Computed values

According to DFT (PBEsol), tetragonal CaPt3P (I4mm) has a lowest zone-centre optic mode frequency (negative when imaginary) of 93.02 cm^-1.
According to DFT (PBEsol), a (11-20)-oriented surface of trigonal CsInBiH (P3m1) (4.8 Å film) has an E_surf of 0.33 J/m².